First-principles data

tetragonal Fe4PdPt3 [I4/mmm, tetragonal] by LDA -> electronic density of states near the Fermi level (within about 0.2 eV) 0.734 states/eV per atom, spin polarization near the Fermi level -41.54 %, maximum site-projected spin moment 2.823 Bohr magnetons
2H-YCuO2, under +2.4% shear between [11-20] and [1-100] by r2SCAN -> computed electronic band gap 2.91 eV [observed: unstrained YCuO2 (phase not stated): optical gap 3.5 eV]
Mg3ZnY2Si4 [Fmmm] by r2SCAN (remark: doubtful: the cell and its end members may not have kept one structure) -> E_mix (ref. Mg2YSi2 and Zn2YSi2, both P4/mmm) 3.908 meV atom⁻¹
monoclinic FeC2N2SeS [Cm, monoclinic] by r2SCAN (remark: not the ground state) -> magnetic moment 0.57 μB per atom
tetragonal LiNaAg2I4 [I-42m, tetragonal] by PET-MAD-S 1.6 (machine-learned potential) -> ΘD (elastic) 92.86 K
Mg3GaO [Pm-3m] by vdW-DF2 -> computed electronic band gap 0.00 eV
triclinic P4SeS [P-1, triclinic] by HSE06+D3(BJ) (remark: doubtful: it includes the strain energy of another functional's geometry) -> E_mix (ref. P2Se and P2S, both P21/m) -1.441 meV atom⁻¹
trigonal EuLaPt2Zn2 [P-3m1, trigonal] by PBEsol -> magnetic moment 1.16 μB per atom